- zinc-blende aluminum arsenide, Si at the Al position complexed with Te at the As position, charge 0, C3v symmetry, local vibrational mode: the 3rd highest of 3, in a phonon gap: r²SCAN (remark: its lab check passed, but had no case like this) wave number within the harmonic approximation 245 cm-1, harmonic wavenumber for a supercell of 64 lattice sites with single-k-point sampling 250 cm-1, harmonic LVM frequency ω with ³⁰Si instead of ²⁸Si as the defect Si atom 240 cm-1
- CaO (space group Fm-3m), in tension along [110], other stresses relaxed: RPBE (remark: past the first instability in r2SCAN) true stress at 32.5% tensile strain 18.5 GPa, true stress at 35% tensile strain 18.1 GPa
- fluorinated anatase TiO2(101), with 5.2 terminal F and 5.2 bridging F per nm², O atom (bonded to C, and to Ti of the surface) of intact adsorbed acetic acid, coverage 0.86 per nm²: PBEsol ΔSCF on r2SCAN+rVV10 geometries (remark: not checked against measurements) O 1s core-level shift (CLS) from the line of O bound to C in gas-phase AcOH 0.73 eV
- ordered Hf₀.₅Zr₀.₅O₂ (space group #7), W at the Hf position complexed with a H interstitial, net spin 1 μB at charge 0 and 2 μB at charge -1, in a metastable form at charge 0: r²SCAN ΔQ in the one-dimensional configuration coordinate diagram (0/-1) 2.19 amu^½ Å, ΔR_max between charge states 0 and -1 0.13 angstrom
- wurtzite InN (space group P63mc), B on In's site, charge +1, 1 unpaired electron, B relaxed off the site, no free-carrier scattering, averaged over directions: HSE06 (partly with r2SCAN force constants) + T-matrix and Boltzmann transport (remark: the same calculation in r2SCAN missed its lab check on dopants that give free carriers; the defect's scattering is probably a little low; leaves out scattering by the defect's spin or reorientation; from a small supercell, whose images affect the defect strongly) lattice thermal conductivity (LTC) with 1 × 10^17 defects/cm^3 at T = 300 K 132 W m⁻¹ K⁻¹, κ_L at 300 K with 1 × 10¹⁸ defects/cm³ 128 W m⁻¹ K⁻¹, k_L (300 K, defect conc. 1e19 cm⁻³) 102 W m⁻¹ K⁻¹, lattice heat conductivity for 1 × 10²⁰ defects per cubic centimetre at 300 K 50.1 W m⁻¹ K⁻¹, phononic thermal conductivity at 300 K with 1 × 10²¹ defects per cubic centimetre 16.6 W m⁻¹ K⁻¹
- wurtzite zinc oxide, In at the Zn position complexed with an O monovacancy, net spin 0 μB at charge +3 and 1 μB at charge +2, in a metastable form at charge +2: HSE (remark: one charge is never the lowest (negative U); the pair isn't bound at some charges; from an extrapolated curve; such values missed their lab check) structural relaxation energy of the q = +2 state from the atomic positions of the q = +3 state 1.26 eV
- the reaction Pt(CH3)3(Cp)* → Pt(CH2)(CH3)2(Cp)* + H* on Pt(111): harmonic transition-state theory on r2SCAN+rVV10//rev-vdW-DF2 (remark: the same calculation in rev-vdW-DF2 missed its lab check on barriers; an adsorbate's ring lies on the surface, and has nearly left its metal) log₁₀(k_−1/s⁻¹), reverse step, per site with θ = 1 for each reacting adsorbate, T = 300 °C -10.8
- Cu substituting for Si at the coincidence interface of tetragonal MoSi₂(110) with N-terminated TiN(111), one solute atom per 0.71 nm², matched at 4:9 surface cells, rotated by 0.1°, TiN strained by 0.9% and 0.6%: r²SCAN (remark: not checked against measurements; an idealized interface, with no sites tried inside the TiN; the fracture surfaces are metastable) FS segregation energy on the TiN side of the fracture with respect to substitutional solute in bulk MoSi₂ (negative favors segregation) -0.69 eV
- Si₃N₄/Al₀.₂₅Ga₀.₇₅N system (polar Al₀.₂₅Ga₀.₇₅N orientations), N atom (bonded to 1 H at 1.05 Å, 1 N at 1.52 Å and 2 Si at 1.92 to 1.96 Å; 1.5 Å from the defect's centre; 2.2 Å into the amorphous Si3N4 from the interface at the metal face (0001) of Al0.25Ga0.75N) at an N dangling bond (backed by two Si and one Ga) (charge +1; 1.4 Å into the amorphous Si3N4 from the interface at the metal face (0001) of Al0.25Ga0.75N) in a stack: PBEsol ΔSCF on HSE06 geometries (remark: atoms' shifts narrowly missed their lab check; one small model of the interface) N 1s core-level shift (CLS) referenced to the same atom in the defect-free cell 3.01 eV, N 1s binding-energy shift excluding final-state screening, vs. the same atom with no defect 3.47 eV, final-state contribution to the N 1s core-level shift relative to the same atom without the defect -0.46 eV
- an adlayer of atomic F on Rh(100), 1.16 nm² cell: RPBE//rev-vdW-DF2 adsorbate formation energy averaged over the layer, 17.2 nm⁻², with the chemical potential set by F₂(g) -1.71 eV, adsorbate formation energy averaged over the layer, 18.1 nm⁻², with the chemical potential set by F₂(g) -1.57 eV
- Cu(dmap)2 + H → Cu(CH₃N(CH₃)CH₂C(CH₃)O)(dmap) + H₂ (abstraction, gas phase), dmap: 1-dimethylamino-2-propoxide: ωB97M-V//ωB97X-D3(BJ) (remark: this method missed its lab check on activation energies; spin-contaminated) 298 K activation enthalpy for the singlet channel measured from the separated-reactant asymptote 2.5 kJ/mol
- reaction Cu(hfac)(cod)* → Cu(hfac)* + cod* on Al-terminated θ-CuAl2(001) precovered with 3.8 CH3 per nm², 1.83 nm² cell, cod: 1,5-cyclooctadiene, hfac: hexafluoroacetylacetonate: r2SCAN+rVV10//rev-vdW-DF2 (remark: the same calculation in rev-vdW-DF2 missed its lab check on clean surfaces' barriers; the saddle has no imaginary mode on a rigid slab; the surface itself rearranges; the search may have missed a lower arrangement of the layer; further bonds break past the saddle) E_TS relative to the gas-phase reactant -2.62 eV
- cubic scandium trialuminide (Al₃Sc) (space group #221), L12 structure, in biaxial tension in (110), equal strains in the plane, free along its normal: r²SCAN lowest phonon frequency at 8% biaxial strain (small-supercell wavevectors, translational modes excluded, negative if imaginary) 3.13 THz, lowest phonon frequency at 12% biaxial strain (small-supercell wavevectors, translational modes excluded, negative if imaginary) 0.96 THz
- hexagonal cobalt (Co) (space group #194), freestanding (0001) thin film (t = 0.79 nm), 4 atomic layers, with 9.6 O atoms/nm² adsorbed in an ordered layer on the top face, 300 K, current along [11-20]: r2SCAN on rescaled PBEsol geometries (remark: not checked against measurements) conductance per unit width in the ballistic limit (Fermi energy shifted by -0.2 eV) 7.45 G₀/nm, conductance per unit width in the ballistic limit (Fermi energy shifted by -0.1 eV) 7.97 G₀/nm, conductance per unit width in the ballistic limit (Fermi energy shifted by +0.1 eV) 7.87 G₀/nm, conductance per unit width in the ballistic limit (Fermi energy shifted by +0.2 eV) 8.27 G₀/nm
- single-layer WS₂ with an amorphous HfO₂ overlayer, O atom (bonded to 1 H at 0.96 Å and 2 Hf at 2.09 to 2.26 Å; bonded to the added H; 1.3 Å into the amorphous HfO2 from the interface) at interstitial H (charge +1; 0.5 Å into the amorphous HfO2 from the interface) in a stack: PBEsol ΔSCF on HSE06+D3(BJ) geometries (remark: atoms' shifts narrowly missed their lab check; one small model of the interface) O 1s core-level shift (CLS) referenced to the same atom in the defect-free cell 2.17 eV, O 1s binding-energy shift excluding final-state screening, vs. the same atom with no defect 1.41 eV, final-state contribution to the O 1s core-level shift relative to the same atom without the defect 0.76 eV
- the reaction Ir(CH2CHCH2)* → Ir* + CH2CHCH2* on Ir(100): rev-vdW-DF2 (remark: an earlier saddle may be higher) breaking Ir-C bond distance at the TS 3.24 angstrom, imaginary frequency of the transition state (magnitude, rigid slab) 89 cm-1, net adsorbate charge at the transition state from Bader analysis -0.25 e, ΔE_ZPE‡ for the forward reaction -0.04 eV
- amorphous sp²-bonded BN, reaction B-N + HBr → B-Br + H-N of one molecule with one B-N bond, at one 1.44 Å bond picked as typical, with the attacked B bonded to 3 N, and the leaving N to 3 B at angles of 110° and 119° to the bond: r2SCAN on r2SCAN+rVV10 geometries (remark: barely checked against measurements; the glass is a bond-switching model; probably about 0.2 eV too low, to judge by coupled cluster on molecules; the highest of 3 saddles) transition-state energy relative to the gas-phase molecule and pristine glass 3.24 eV, activation energy relative to the molecule's lowest-energy state next to the bond 2.34 eV
- hexagonal niobium disilicide (NbSi₂) (space group #180), C interstitial complexed with a Si monovacancy: PBEsol + defect scattering theory (remark: not checked against measurements) orientationally averaged specific residual resistivity (dilute limit) 43.2 μΩ cm per at.%
- amorphous In-Ga oxide (In:Ga = 3:1), O atom (neighbours Ga at 1.93 Å (which has 4 O), In at 2.13 Å (5 O), In at 2.27 Å (6 O), In at 2.29 Å (6 O)), defect-free, quenched sample 5, 1 eV broadening, energy scale calibrated to ZnO's measured peak: r2SCAN with a full core hole (remark: not checked against measurements; a learned potential made the glass) σ_peak (O K-edge absorption, 1st of 2 peaks) 1.13 Mb, oxygen K-edge photoabsorption cross section at peak 2 of 2 0.97 Mb
- 3C-silicon carbide, Pt interstitial, charge +2: r²SCAN Pt–Si distance (3rd nearest Si atom) 2.47 angstrom, Pt–Si stretching force constant for the 3rd nearest Si atom 6.1 eV/Å², distance between Pt and its 4th closest C neighbour 2.48 angstrom, k_stretch(Pt–C) for the 4th nearest C 3.1 eV/Å²
- monoclinic hafnium oxide (space group #14), Zr at the Hf position complexed with a Cu interstitial, charge +3, atom: Zr with 7 O at 2.04 to 2.32 Å, part of the defect: PBEsol ΔSCF on r2SCAN geometries (remark: such values missed their lab check, which had only other elements) ΔE_B(Zr 3d) relative to Zr_Hf (q = 0) 0.69 eV
- the gas-phase protolysis ScCl3 + CH3C(O)OH → Sc(CH3C(O)O)Cl2 + HCl: PW6B95-D3(BJ)//ωB97X-D3(BJ) (remark: the same calculation in ωB97M-V missed its lab check on activation energies; the saddle lies below the separated products) 298 K activation enthalpy for the singlet channel measured from the separated-reactant asymptote -75.7 kJ/mol
- vapor-phase conversion of ZrF₄ to Zr(N(CH₃)₂)F₃ by protonolysis with HN(CH₃)₂ (byproduct HF): transition-state theory with Eckart tunneling on ωB97M-V//ωB97X-D3(BJ) (remark: this method missed its lab check on rates) log10 of the per-collision reaction probability at 100 °C in the high-pressure limit -14.8, log10 of the per-collision reaction probability at 200 °C in the high-pressure limit -12.4, log10 of the per-collision reaction probability at 300 °C in the high-pressure limit -10.8, log10 of the per-collision reaction probability at 400 °C in the high-pressure limit -9.7
- cubic aluminum antimonide (AlSb) (space group #216), lattice Sb atom given an initial recoil energy, bonded to 4 Al, 144-atom cell at 0 K, kicked along [-0.2 -1 -0.57], 29° from pointing at a bonded neighbour, on a line that passes 1.3 Å from the Al atom 2.3 Å ahead: r2SCAN molecular dynamics (remark: not checked against measurements) displacement threshold energy E_d for creating a stable defect of any kind 16.4 eV, displacement threshold energy E_d for creating a Frenkel pair of any atom 16.4 eV